Computed values

HSE predicts that a neutral Sc-on-Ba antisite (site 1 of 2) in Ba3Sc2BiO9 (space group P-3m1) (30-atom cell) has a near-Fermi-level density of states (DOS, window half-width ≈ 0.4 eV) of 0.386 states/eV per atom.
r²SCAN predicts that Pd1 Pt8 (space group I4/mmm) has a formation energy of -0.01 eV/atom.
HISS predicts that Sc4 Zr1(110) surface (space group I4/m) (d_slab = 10.1 Å) (remark: doubtful: it includes the strain energy of another functional's geometry) has a specific surface energy of 1.33 J m⁻².
PET-OMat-S (machine-learned potential) gives Ge_Sb in Th3P4-type Th₃Sb₄ (substituted fraction x = 1/16) a ΔE_sub of 0.53 eV.
SG4 gives C2 Hf1 Ta1(110) surface (space group P4/nmm) (d_slab = 11.3 Å) (remark: doubtful: it includes the strain energy of another functional's geometry) a specific surface energy of 1.87 J m⁻².
HSE gives As_Si (site 2 of 5) in Ge1 Si5 (space group P-6m2) (substituted fraction x = 1/40) (remark: doubtful: it includes the strain energy of another functional's geometry) a ΔE_sub of 0.52 eV.
PBEsol+DMFT predicts that C1 Cu1 Mn1 Y2 (space group P4/mmm) (remark: not the ground state) has a maximum dynamically screened moment of a d shell in the paramagnetic state of 2.409 μB and a largest instantaneous d-electron local moment of 2.876 μB.
HSE predicts that Al3 La2 Pd4 Si1 (space group P-4m2) has a near-Fermi-level density of states (DOS, window half-width ≈ 0.4 eV) of 0.493 states/eV per atom.
WC gives neutral Hᵢ in S3 Sc2 Y1 (space group P-3m1) (24-site supercell) a near-Fermi-level density of states (DOS, window half-width ≈ 0.4 eV) of 0.478 states/eV per atom.
GGA-PBEsol predicts that Pb5Sn2S7 (space group P-1) has a lattice constant a of 5.858 angstrom, a cell length b of 7.175 angstrom and a lattice parameter c of 9.268 angstrom.
r2SCAN+D3(BJ) predicts that N1 O2 Ti6(11-20) surface (space group P-31m) (d_slab = 5.1 Å) has a work function of 3.46 eV.
HISS predicts that Al1 In1 Ti2 (space group P4/mmm) has a near-Fermi-level density of states (DOS, window half-width ≈ 0.4 eV) of 0.480 states/eV per atom, a G_Hill of 80.83 GPa, a polycrystalline Young's modulus (Hill) of 197.8 GPa, a stiffness matrix element C11 of 241.6 GPa, a stiffness matrix element C12 of 61.80 GPa and a stiffness matrix element C13 of 67.99 GPa.
GGA-PBEsol predicts that Nb substituting for V in TiV2Co9 (space group P4/mmm) (1 in 8) has a ΔE_sub of 0.21 eV.
r²SCAN gives Ag_In (site 2 of 3) in Cu2 Ga1 In3 (space group P-4m2) (substituted fraction x = 1/12) (remark: doubtful) a ΔE_sub of 0.29 eV.
GGA-PBEsol gives a neutral Hf-on-Ta antisite in Hf5Ta2C7 (space group P-1) (28-atom cell, from the pure elements) (remark: doubtful: it relaxed to a cell whose proportions differ from the given one's by over 8%) a defect formation energy of -0.53 eV.
rev-vdW-DF2 predicts that F8 Ge1 Sn1 Zr1 (space group Cm) has a mean nearest-neighbour distance of Ge of 1.885 angstrom and a mean nearest-neighbour distance of Sn of 2.235 angstrom.